Simulation summary

We ran ωB97M-V//ωB97X-D3(BJ) on dissociative ionization of gaseous ZnCl(NH2) to ZnCl⁺ + NH2 + 2e⁻ by electron impact (remark: not checked against measurements) and found that its thermochemical threshold energy at 0 K is 12.39 eV.

We ran ωB97M-V//ωB97X-D3(BJ) on the gas-phase dissociative ionization e⁻ + GeH3(vinyl) → GeH2(vinyl) + H⁺ + 2 e⁻ (remark: not checked against measurements) and found that its thermochemical threshold energy at 0 K is 16.94 eV.

We ran CCSD(T)//ωB97X-D3(BJ) on the gas-phase dissociative electron attachment e⁻ + TiMeCl3 → TiCl3⁻ + CH3 (remark: not checked against measurements; some of this molecule's thresholds have a large triples correction) and found that its thermochemical threshold energy at 0 K is 0.41 eV.

When the gas-phase dissociative ionization e⁻ + Pd(hfac) → Pd + hfac⁺ (rearranged) + 2 e⁻ (hfac: hexafluoroacetylacetonato) is calculated with B2GP-PLYP-D3(BJ)//ωB97X-D3(BJ) (remark: not checked against measurements), the thermochemical threshold energy at 0 K is 13.06 eV.

We ran PBE0-D3(BJ)//ωB97X-D3(BJ) on gas-phase CF3⁺ formation via e⁻ + (CF3CO)2O → CF3C(O)OCO + CF3⁺ + 2e⁻ (parent molecule: trifluoroacetic anhydride) and found that its thermochemical threshold energy at 0 K is 12.69 eV.

When the gas-phase ion-pair formation e⁻ + GeH2(OH) → GeH2⁺ (as loosely held pieces) + OH⁻ + e⁻ is calculated with B2GP-PLYP-D3(BJ)//ωB97X-D3(BJ) (remark: not checked against measurements), the thermochemical threshold energy at 0 K is 10.20 eV.

When the gas-phase dissociative ionization e⁻ + GeH3(NMe2) → GeH3⁺ + NMe2 + 2 e⁻ is calculated with B2GP-PLYP-D3(BJ)//ωB97X-D3(BJ) (remark: not checked against measurements), the thermochemical threshold energy at 0 K is 10.96 eV.

We ran PBE0-D3(BJ)//ωB97X-D3(BJ) on the gas-phase dissociative electron attachment e⁻ + TaF4(NHMe) → TaF3(NHMe) + F⁻ (remark: not checked against measurements) and found that its thermochemical threshold energy at 0 K is 2.94 eV.

When e + YH2 → H + YH+ + 2e (dissociative ionization, gas phase) is calculated with B2GP-PLYP-D3(BJ)//ωB97X-D3(BJ) (remark: not checked against measurements), the thermochemical threshold energy at 0 K is 8.79 eV.

When the gas-phase dissociative electron attachment e⁻ + Ru(EtCp)Et(CO) → Ru(EtCp)(CO) + C2H5⁻ is calculated with r²SCAN-D4//ωB97X-D3(BJ) (remark: not checked against measurements), the thermochemical threshold energy at 0 K is 3.26 eV.

When the gas-phase ion-pair formation e⁻ + Ni(NMe2) → Ni⁺ + NMe2⁻ + e⁻ is calculated with r²SCAN-D4//ωB97X-D3(BJ) (remark: not checked against measurements; the double hybrid and the other functionals disagree), the thermochemical threshold energy at 0 K is 10.23 eV.

When the gas-phase dissociative electron attachment e⁻ + ScCl3(C2H4) → ScCl3⁻ + C2H4 is calculated with B2GP-PLYP-D3(BJ)//ωB97X-D3(BJ) (remark: not checked against measurements), the thermochemical threshold energy at 0 K is -0.90 eV.

We ran CCSD(T)//ωB97X-D3(BJ) on the gas-phase DEA reaction MoF4Cl2 + e⁻ → MoF4Cl⁻ + Cl (remark: not checked against measurements; a large triples correction) and found that its thermochemical threshold energy at 0 K is -1.88 eV.

When the polar dissociation of an isolated GaFBr2 molecule to GaFBr⁺ and Br⁻ by electron impact is calculated with r²SCAN-D4//ωB97X-D3(BJ) (remark: not checked against measurements), the thermochemical threshold energy at 0 K is 8.74 eV.

We ran r²SCAN-D4//ωB97X-D3(BJ) on the gas-phase dissociative electron attachment e⁻ + SnCl(NH2) → Sn(NH2) + Cl⁻ (remark: not checked against measurements) and found that its thermochemical threshold energy at 0 K is 0.56 eV.

We ran r²SCAN-D4//ωB97X-D3(BJ) on the gas-phase dissociative ionization e⁻ + TiCl3(SMe) → TiCl2(SMe)⁺ (rearranged) + Cl + 2 e⁻ (remark: not checked against measurements) and found that its thermochemical threshold energy at 0 K is 12.18 eV.

We ran r²SCAN-D4//ωB97X-D3(BJ) on the gas-phase DEA reaction RuH2(PF3)3 + e⁻ → RuH(PF3)3⁻ + H (remark: not checked against measurements) and found that its thermochemical threshold energy at 0 K is 0.15 eV.

We ran B2GP-PLYP-D3(BJ)//ωB97X-D3(BJ) on the gas-phase dissociative ionization e⁻ + MgH(OMe) → Mg(OMe)⁺ + H + 2 e⁻ (remark: not checked against measurements) and found that its thermochemical threshold energy at 0 K is 10.25 eV.

We ran B2GP-PLYP-D3(BJ)//ωB97X-D3(BJ) on the gas-phase dissociative electron attachment e⁻ + InMe2(NSi2H6) → InMe2⁻ + NSi2H6 (remark: not checked against measurements) and found that its thermochemical threshold energy at 0 K is 2.58 eV.

We ran PBE0-D3(BJ)//ωB97X-D3(BJ) on the gas-phase dissociative electron attachment e⁻ + GeH(NMe2)2 → Ge(NMe2)2⁻ + H (remark: not checked against measurements) and found that its thermochemical threshold energy at 0 K is 1.23 eV.

When the dissociative attachment process e + CH2Br → Br⁻ + CH2 in the gas phase is calculated with PBE0-D3(BJ)//ωB97X-D3(BJ) (remark: not checked against measurements), the thermochemical threshold energy at 0 K is 0.20 eV.

We ran r²SCAN-D4//ωB97X-D3(BJ) on e + Te(NH2) → Te+ + NH2- + e (ion-pair production, gas phase) (remark: not checked against measurements) and found that its thermochemical threshold energy at 0 K is 10.67 eV.

We ran CCSD(T)//ωB97X-D3(BJ) on the gas-phase dissociative electron attachment e⁻ + Hmmp → mmp⁻ + H (parent molecule: 1-methoxy-2-methyl-2-propanol, mmp: 1-methoxy-2-methyl-2-propoxyl radical) (remark: not checked against measurements) and found that its thermochemical threshold energy at 0 K is 2.52 eV.

We ran CCSD(T)//ωB97X-D3(BJ) on gas-phase NH2⁺ formation via e⁻ + SnH(NH2)2 → SnH(NH2) + NH2⁺ + 2e⁻ (remark: not checked against measurements) and found that its thermochemical threshold energy at 0 K is 12.66 eV.

When the gas-phase dissociative electron attachment e⁻ + Y(tBu)Cl2 → YCl2⁻ + tBu is calculated with PBE0-D3(BJ)//ωB97X-D3(BJ) (remark: not checked against measurements), the thermochemical threshold energy at 0 K is 1.03 eV.

When the process SnF(g) + e⁻ → Sn⁺(g) + F(g) + 2e⁻ is calculated with r²SCAN-D4//ωB97X-D3(BJ) (remark: not checked against measurements), the thermochemical threshold energy at 0 K is 12.23 eV.

We ran ωB97M-V//ωB97X-D3(BJ) on the gas-phase dissociative ionization e⁻ + MeOH → CH3 + OH⁺ + 2 e⁻ (parent molecule: methanol) and found that its thermochemical threshold energy at 0 K is 16.87 eV.

When the gas-phase DEA reaction TiH2Cl2 + e⁻ → TiHCl2⁻ + H is calculated with B2GP-PLYP-D3(BJ)//ωB97X-D3(BJ) (remark: not checked against measurements), the thermochemical threshold energy at 0 K is 0.46 eV.

We ran CCSD(T)//ωB97X-D3(BJ) on the gas-phase dissociative ionization e⁻ + LaH(vinyl)2 → La(vinyl)2 + H⁺ + 2 e⁻ (remark: not checked against measurements) and found that its thermochemical threshold energy at 0 K is 16.54 eV.

We ran r²SCAN-D4//ωB97X-D3(BJ) on the polar dissociation of an isolated GaClI molecule to GaCl⁺ and I⁻ by electron impact (remark: not checked against measurements) and found that its thermochemical threshold energy at 0 K is 7.95 eV.

When the gas-phase dissociative ionization e⁻ + WF5(SMe) → WF5⁺ + SMe + 2 e⁻ is calculated with r²SCAN-D4//ωB97X-D3(BJ) (remark: not checked against measurements), the thermochemical threshold energy at 0 K is 11.35 eV.

When the gas-phase dissociative ionization e⁻ + MoCpH(CO) → MoCp(CO) + H⁺ + 2 e⁻ is calculated with ωB97M-V//ωB97X-D3(BJ) (remark: not checked against measurements; a ground state's spin is unsure), the thermochemical threshold energy at 0 K is 16.21 eV.